First-principles data

- Ir1 S6 Sc3 in No. 43: r2SCAN+rVV10 bulk modulus 67 GPa
- Mn23V2O50 in R-3: r2SCAN+U+rVV10 bulk modulus 55 GPa
- Al1 In1 K1 Te4 Tl1 in No. 125: r2SCAN+rVV10 bulk modulus 25 GPa
- B3 Ti1 V1 in No. 63: PBEsol bulk modulus 277 GPa
- Al8 Nb3 Ti1 in No. 123: r2SCAN bulk modulus 134 GPa
- Cd1 Hg2 S1 Se2 in No. 36: r2SCAN+rVV10 bulk modulus 56 GPa
- C12 Hf18 Te5 in No. 189: r2SCAN bulk modulus 164 GPa
- anosovite-type Ta3N5: r2SCAN+rVV10 bulk modulus 264 GPa